With DFT (r2SCAN), we obtain for orthorhombic BaSn₆ (Cmcm, #63) a mass per unit volume of 5.884 g cm⁻³, an average distance from each atom to its closest neighbor of 2.981 Å, a cell length a of 4.634 Å, a b of 14.45 Å, a c of 14.32 Å and an avg. NN distance at the Sn site (4 neighbors) of 2.926 Å.